Calculated properties

When the monoclinic InTaO4(110)/orthorhombic GdAlO3(100) interface is calculated with r²SCAN+rVV10, the work of separation W_sep is 1.71 J m-2, the shortest interatomic distance across the interface is 2.14 angstrom and the interfacial dipole is 0.953 eV.